Simulation summary

tetragonal Ga3NP2 in I-4m2 by DFT-HSE06 → calculated smallest direct gap 1.106 eV, median energy of the optical transitions 5.789 eV
tetragonal In2AlPAs2 in I-4m2, (100) face, 4.2 Å thick film by DFT-HSE06 → calculated smallest direct gap 2.388 eV